Calculated properties

DFT (r2SCAN) predicts that a neutral Pd-on-Zn antisite in TiPdZnAl [F-43m] (32-atom cell) has a DOS near EF (about ±0.4 eV) of 0.471 states/eV per atom.
DFT (LDA) predicts that the Si_Sb defect (site 1 of 2) in antimony sulfide [P2₁/c, #14] (1 out of 16) has a net magnetic moment of the simulation cell (spin only) of 1 Bohr magnetons and a maximum local spin moment of 0.205 Bohr magnetons.